Na4AgI5(11-20) surface (space group R-3m), 8.9-Å-thick slab / r²SCAN+rVV10 / ionization potential 5.68 eV